Computed values

| Crystal | Symmetry | Case | Theory | Volume [A^3/atom] |
|---|---|---|---|---|
| tetragonal OsNi₆Cu | P4/mmm | - | MACE-MPA-0 (machine-learned potential) | 11.5 |
| cubic Sr₂ScBiO₆ | Fm3̄m | - | DFT (r2SCAN) | 14.1 |
| tetragonal TaZnTl₂ | P4/mmm | - | DFT (PBEsol) | 19.5 |
| monoclinic Ta₅Al | C2/m | at 6 GPa | DFT (PBEsol) | 16.9 |